Q: What does DFT (r2SCAN) give for Mg2SnPbS2Se2 (No. 8)?
A: The shortest Pb nearest-neighbour distance is 2.932 Å and the first-shell Pb bond distance (max.) is 3.258 Å.

Q: What does hybrid DFT (HSE06) give for AlB3N3P (No. 160)?
A: The single-crystal elastic constant C33 is 647.8 GPa, the single-crystal elastic constant C44 is 103.7 GPa, the Poisson's ratio (Hill) is 0.255, the speed of sound (longitudinal, polycrystalline) is 11.42 km/s, the aggregate shear-wave velocity V_S is 6.548 km/s and the θ_D from elastic constants is 1063 K.

Task: estimate the PET-OMAD-S (machine-learned potential) result for W3Zn2CdGe6 (No. 69).
Answer: average volume per atom 15.6 Å³/atom

Task: estimate the DFT (r2SCAN) result for Ti2CrN (No. 164).
Answer: average volume per atom 12.8 Å³/atom